DFT results

With HSE, we obtain for a sheet of InGaSe2 (two stacked monolayers, same orientation, selenium over hollow sites) a calculated E_gap of 1.77 eV.
With GGA-PBEsol, we obtain for tetragonal Mn2Cu2Cd2AlIn (P4mm) (periodic 2/2 multilayer) a DOS within ~0.4 eV of EF of 0.510 states/eV per atom.
Calculations on tetragonal NiRuSi4 (P4/nmm) (periodic 2/2 multilayer) with PET-OMat-S (machine-learned potential) yield an incompressibility of 161 GPa.
With GGA-PBE, we obtain for cubic Pb (Fm-3m) (remark: doubtful) a DOS within ~0.4 eV of EF of 0.504 states/eV per atom.
Calculations on monoclinic Sc2In2AlGaN6 (Cm) (periodic 1/1 multilayer) with GW (G0W0@PBE) yield a calculated E_gap of 2.50 eV.
Calculations on triclinic GaBiSb2Se6 (P1) (periodic 1/1 multilayer) with GGA-PBE yield a calculated E_gap of 1.14 eV.
With r2SCAN+D3(BJ)-ATM, we obtain for KLiTa2O6 (R3) (remark: doubtful) a directionally averaged hole effective mass (harmonic mean) of 1.977 m_e.
Calculations on monoclinic Zr2Ta2Si3Ge (Pm) with optB88-vdW yield a DOS within ~0.4 eV of EF of 0.477 states/eV per atom.
Calculations on tetragonal Ru4Zn2SnGe (P4/mmm) (periodic 3/3 multilayer) with optB88-vdW yield a formation energy per atom of 0.12 eV atom⁻¹.
Calculations on a sheet of CdI2 with r²SCAN yield an electron affinity of 3.73 eV.
With HSE06@PBE, we obtain for a sheet of Tl2O (two layers, parallel, Tl over O) an electron affinity of 4.00 eV.
With r²SCAN, we obtain for orthorhombic CdHgAs4 (P2221) (periodic 2/2 multilayer) a density of 6.580 g/cm^3, an average nearest-neighbor distance of 2.539 Å, a cell length a of 4.754 Å, a unit-cell edge length b of 8.051 Å, a cell length c of 8.081 Å and an average distance from Cd to its 4 nearest neighbors of 2.733 Å.